## TiO2 (anatase, 8 f.u.) with La on 1 of the Ti sites and 1 H in interstitial positions, lowest arrangement found, stress-free, space group P1, the ideal anatase cell's axes a ≤ b, single domain at 0 K and fixed strain
r2SCAN+rVV10 with PBEsol's Born charges and ε∞ results
remark: this method missed its lab check; the cell is polar, so this may be a frozen ferroelectric's response
εr along a between E = −1 and +1 MV/cm: 50.4
field-induced polarization along a at 1 MV/cm (stiffer sense): 4.23 μC cm⁻²
energy storage density at 1 MV/cm along the a axis, in the stiffer sense: 2.03 J/cm³
dielectric polarisation induced along a by a 1 MV cm⁻¹ field in the higher-permittivity sense: 4.52 μC cm⁻²
dielectric energy density under 1 MV/cm applied in the more polarizable sense along a: 2.20 J/cm³

## RP Sr5Ti4O13, (001) film at -3% biaxial strain, space group Ccce, the ideal Ruddlesden-Popper cell's axes a ≤ b, single domain at 0 K and fixed strain
DFT-PBEsol results
remark: the same calculation in r2SCAN+rVV10 missed its lab check
out-of-plane differential permittivity averaged over fields from −1 to +1 MV/cm: 105
out-of-plane ΔP at 1 MV/cm: 9.20 μC cm⁻²
energy-storage density W at 1 MV/cm normal to the film: 4.36 J/cm³

## rutile-phase TiO2 containing 1 Al in place of Ti and 1 F in place of O per 8 formula units, lowest arrangement found, stress-free, space group Cm, the ideal rutile cell's axes a ≤ b, single domain at 0 K and fixed strain
DFT-PBEsol results
remark: the same calculation in r2SCAN+rVV10 missed its lab check; the cell is polar, so this may be a frozen ferroelectric's response; undoped rutile TiO2 comes out much too soft
dielectric constant along c between fields of ±1 MV/cm: 144
induced polarization at 1 MV/cm in the stiffer direction along the c axis: 11.82 μC cm⁻²
energy storage density at 1 MV/cm in the stiffer direction along the c axis: 5.36 J/cm³
dielectric polarization induced by a c-axis bias of 1 MV/cm of the softer polarity: 13.52 μC cm⁻²
ESD at 1 MV/cm (along c, softer polarity): 6.32 J/cm³

## perovskite CdHfO3, stress-free, space group R3c, pseudocubic axes a ≤ b ≤ c, single domain at 0 K and fixed strain
DFT (LDA) results
remark: not checked against measurements
dielectric constant along c between fields of ±1 MV/cm: 23.7
induced polarization at 1 MV/cm in the stiffer direction along the c axis: 1.98 μC cm⁻²
energy storage density at 1 MV/cm in the stiffer direction along the c axis: 0.98 J/cm³
dielectric polarization induced by a c-axis bias of 1 MV/cm of the softer polarity: 2.04 μC cm⁻²
ESD at 1 MV/cm (along c, softer polarity): 1.01 J/cm³